Calculated properties

When K2VCl3F (space group Immm) (spins alternating (001) planes) is calculated with HSE06, the maximum local spin moment is 2.673 μ_B.
When TiPt2S3Se3 (space group P3m1) (-1.6% biaxial strain in the (0001) plane) is calculated with r2SCAN+D3(BJ), the volume per atom is 20 Å³ per atom.
We ran r2SCANh on C12H12S4 (space group P21/c) and found that its computed direct band gap is 2.272 eV.
When K2TaBr6 (space group Fm-3m) is calculated with r2SCAN, the volume per atom is 32 Å³ per atom.